formula, symmetry, method, volume [Å³/atom]
monoclinic Cu2Ga2SeS3, C2, MS-B86bl, 19.7
Fr2Ga2Sb2O, C2/m, HSE06, 32.2